## Th3P2N2 [R-3m]
r2SCAN meta-GGA results
bulk modulus: 116 GPa

## SnGeTe$_{2}$ [No. 6]
r2SCAN+rVV10 results
density: 6.15 g/cm³
energy above competing phases: 34 meV/atom
cohesive energy: 3.28 eV/atom

## VNi$_{3}$P$_{3}$ [No. 62]
r2SCAN+rVV10 results
magnetic moment: 0.0 μB/atom

## Al2WO6 [P42/mnm]
derived from DFT (r2SCAN) results
band gap of the r2SCAN run from which G0W0 starts: 1.98 eV

## FrDy$_{2}$AlO$_{5}$ [No. 14]
r2SCAN+rVV10 results
remark: 4f levels left out
calculated band gap: 3.0 eV

## SiTeO5 [P212121]
r2SCAN+rVV10 results
volume: 13 Å³/atom

## 1T-Sc$_{2}$CCl$_{2}$ (0001) surface
r2SCAN+rVV10 results
surface energy: 0.1 J/m2

## ZrNbO$_{4}$ [No. 12]
r2SCAN meta-GGA results
bulk modulus: 179 GPa

## TaCo$_{6}$Ni (113) surface [No. 123]
r2SCAN meta-GGA results
surface energy: 2.6 J/m2

## D019 Fe3Ge [P63/mmc], (0001) surface
r2SCAN meta-GGA results
surface energy: 1.6 J/m2

## Lu$_{2}$NiO$_{5}$ [No. 62]
r2SCAN+U results
volume: 12 Å³/atom

## CoSnF7 [P42/mmc]
r2SCAN+U+rVV10 results
largest atomic moment: 3.12 μB
magnetisation: 0.00 T
lead of parallel spins over the best other order: -104 meV per magnetic atom

## SrCeBiAuO$_{6}$ [No. 10]
r2SCAN meta-GGA results
shear modulus: 36 GPa
Young's modulus: 97 GPa

## BeTa$_{2}$O$_{6}$ [No. 155]
r2SCAN meta-GGA results
shear modulus: 106 GPa
Young's modulus: 262 GPa

## Zn$_{2}$Ti$_{3}$O$_{8}$ [No. 143]
DD-RSH-CAM with spin-orbit coupling results
calculated band gap: 6.9 eV

## WMo$_{2}$N$_{3}$ [No. 8]
r2SCAN meta-GGA results
magnetic moment: 0.0 μB/atom